Crystal & Space group & System & Method & Result & measured \\
\hline
orthorhombic RuY3 & Pnma & - & DFT (r2SCAN) & shear modulus 28 GPa; Young's modulus 74 GPa & - \\
monoclinic Sn3MnGe8Te12 & Cm & - & r2SCAN+rVV10 & bulk modulus 35 GPa & - \\
α-Ga2O3 & R-3c & start: r²SCAN & G₀W₀@r2SCAN & least direct gap by G0W0 from r2SCAN 5.51 eV; excess of the least direct gap over the band gap by G0W0 from r2SCAN 0.27 eV & smallest direct gap = 5.32 eV (corundum) \\
monoclinic SrP2 & P21/c & - & DFT (r2SCAN) & density 3.38 g/cm³; energy above competing phases -1 meV/atom; cohesive energy 3.81 eV/atom & - \\
TlNbF6 & R-3 & - & r2SCAN+rVV10 & net magnetic moment 0.00 μB per atom & - \\
monoclinic V2Cu2CaO8 & P21/c & - & r2SCAN+U & volume 13.0 Å³ per atom & - \\
tetragonal Ag2KSbS4 & I-42m & - & DFT (r2SCAN) & net magnetic moment 0.00 μB per atom & - \\
orthorhombic WSb2O6 & Fmm2 & - & r2SCAN+rVV10 & formation energy -1.86 eV per atom & - \\
Pd16B3 & C2/c & (111) surface & DFT (r2SCAN) & work function 4.64 eV & - \\
hexagonal Ni2SrGe & P63/mmc & (0001) facet, no spin & DFT (PBEsol) & surface energy 1.02 J/m² & - \\
monoclinic GaCuTeS & Cc & neutral S monovacancy (V_S) & r2SCAN+rVV10 & change of the net moment by a vacancy 0.00 μB & - \\
YNiRuGe2 & I-4m2 & - & DFT (r2SCAN) & volume 16.7 Å³ per atom & - \\
Ba4ZnSn11O16 & Pm & (001) surface & DFT (r2SCAN) & surface energy 0.37 J/m² & - \\
Hf3ZrTc2 & P4/mmm & - & DFT (r2SCAN) & net magnetic moment 0.00 μB per atom & - \\
orthorhombic ScGeTe4 & Cmc21 & - & r2SCAN+D4 & exfoliation energy 20.1 meV/Å²; exfoliation energy without the dispersion term 7.98 meV/Å² & - \\
orthorhombic indium monosulfide (InS) & Pnnm & Cd substituting for In (Cd_In) & r2SCAN, against HSE06's band edges & defect's donor level, below the conduction-band bottom 1.88 eV; defect's deepest level, from the nearer band edge 0.50 eV; defect's acceptor level, above the valence-band top 0.50 eV; defect's classical barrier to capture 0.81 eV; peak energy of the acceptor's emission 1.23 eV & - \\
Ag2BeSnTe4 & I-42m & - & hybrid DFT (HSE06) & complexity factor of the holes in HSE06 0.7; hole mass in HSE06, in the lightest direction 0.14 mₑ; hole mass in HSE06, in the heaviest direction 0.49 mₑ; least vertical distance from the holes' band to the next, near its edge, in HSE06 0.18 eV; assured complexity factor of the holes in HSE06 0.7; assured density-of-states mass of the holes in HSE06 0.15 mₑ & - \\
hexagonal SnTi2N & P63/mmc & (10-10) facet & DFT (r2SCAN) & work function 3.61 eV & - \\
hexagonal SnAg2Li & P63/mmc & - & DFT (r2SCAN) & density 7.48 g/cm³; energy above competing phases 28 meV/atom; cohesive energy 2.82 eV/atom; states at Fermi level 0.22 per eV per atom & - \\
tetragonal AlCd2AgSe4 & I-42m & neutral Ag monovacancy (V_Ag), Ag-rich & r2SCAN+rVV10 & formation energy 1.03 eV & - \\
V3W & Cmmm & (001) surface & the study of adsorption in HSE06+D4 (starting from r2SCAN's structures) & adsorption energy of CO by HSE06+D4 -3.93 eV & - \\
MgTi & Cmme & - & DFT (r2SCAN) & volume 19.4 Å³ per atom & - \\
monoclinic InBa4I3 & P2/c & (20-1) facet & r2SCAN+rVV10 & surface energy 0.39 J/m² & - \\
Ba12PtAu6 & R-3 & - & r2SCAN+rVV10 & shear modulus 8 GPa; Young's modulus 21 GPa & - \\